Computed values

[LDA] ilmenite CdSnO₃ in R3̄, under uniaxial strain of -1.5% in the [0001] direction: volume per atom = 13 Å³/atom
[r2SCAN] monoclinic ordered Mg₂Ge₀.₅Sn₀.₅O₄ in P2/m, using the Mg₄HfSnO₈ cell parameters: calculated bandgap = 3.3 eV
[PBE] AgScF4 in R-3m (remark: doubtful): harmonic mean of the directional hole effective masses = 5.001 m_0
[PBE] monoclinic cobalt platinum nickel silicide (Co₂PtNiSi₄) in Pm, pressure: 1.5 GPa: calculated bandgap = 0.0 eV